Computed values

wurtzite AlN (P63mc), Ge on Al's site next to Mg on Al's site, charge +1, spin 1/2, about Cs symmetry, nucleus: Al with 4 N at 1.87 to 1.91 Å, 1.91 Å from the atom with the most spin by PBEsol on HSE06 geometries (remark: the isotropic part lacks core polarization) -> isotropic ²⁷Al hyperfine coupling a -15.3 MHz, axial ²⁷Al hyperfine coupling b (A∥ = a + 2b) 0.63 MHz